Computed values

compound  system  functional  remark  enthalpy of mixing from the two-dimensional end members HfZrP<sub>2</sub>Cl<sub>2</sub> and HfZrP<sub>2</sub>I<sub>2</sub> of the same structure type [meV/atom]
ordered Hf<sub>0.5</sub>Zr<sub>0.5</sub>PI<sub>0.5</sub>Cl<sub>0.5</sub>  two-dimensional (2D) nanosheet  WC  doubtful: it includes the strain energy of another functional's geometry  0.819